rhombohedral Co₅Sr₆O₁₅ (R32); DFT (r2SCAN) (remark: the magnetic order is undecided); net moment 0.1 μB/atom
orthorhombic AlGd₃O₆ (Cmc2₁); r²SCAN+rVV10 (remark: the magnetic order is undecided); net moment 0.7 μB/atom
orthorhombic Cu₃Th (Cmcm); DFT (r2SCAN); net moment 0.0 μB/atom
orthorhombic Al₇Zn₅ (Pmm2); DFT (r2SCAN); net moment 0.0 μB/atom
rhombohedral GdLiTe₂ (R3̄m); DFT (r2SCAN) (remark: the magnetic order is undecided); net moment 1.8 μB/atom
orthorhombic In₂Ag₃Ba₂ (Cmcm); DFT (r2SCAN); net moment 0.0 μB/atom
tetragonal Pd₈Fe (I4/mmm); DFT (r2SCAN); net moment 0.7 μB/atom
monoclinic Mo₂ScO₆ (P2₁/c); hybrid DFT (HSE06); net moment 0.0 μB/atom
double perovskite YSr₂SbO₆; hybrid DFT (HSE06); net moment 0.0 μB/atom
hexagonal CrLi₈O₆ (P6₃cm); r²SCANh (remark: the magnetic order is undecided); net moment 0.0 μB/atom
cubic Ru₂NbSc (Fm3̄m); r²SCAN+rVV10; net moment 0.0 μB/atom
hexagonal Ir₃Zr₅ (P6₁22); DFT (r2SCAN); net moment 0.0 μB/atom
tetragonal InZn₄Cu₁₅ (P4/mmm); DFT (r2SCAN); net moment 0.0 μB/atom
rhombohedral IrCa₂Si (R3m); DFT (r2SCAN); net moment 0.0 μB/atom
orthorhombic Y₃Gd₅O₁₂ (I2₁2₁2₁); DFT (r2SCAN) (remark: the magnetic order is undecided); net moment 0.3 μB/atom
trigonal In₁₆Ge₁₅RuTe₄₈ (P31m); r²SCAN+rVV10; net moment 0.0 μB/atom
cubic AgMgSb (F4̄3m); DFT (r2SCAN); net moment 0.0 μB/atom
monoclinic HfSc₅C₄ (C2/m); r²SCAN+rVV10; net moment 0.1 μB/atom
monoclinic Nb₄SnSr₂₃O₃₂ (Cm); DFT (r2SCAN); net moment 0.0 μB/atom
K2Hg3Ge2Se8 (Aea2); r²SCAN+rVV10; net moment 0.0 μB/atom
tetragonal Be₄V (I4/mmm); DFT (r2SCAN); net moment 0.0 μB/atom
monoclinic HgAg₂GeS₄ (Pc); DFT (r2SCAN); net moment 0.0 μB/atom
Ba2Ca2Al15 (R-3m); DFT (r2SCAN); net moment 0.0 μB/atom
orthorhombic TbTeI (Pmmn); HSE06+D3 (remark: 4f moments left out); net moment 0.0 μB/atom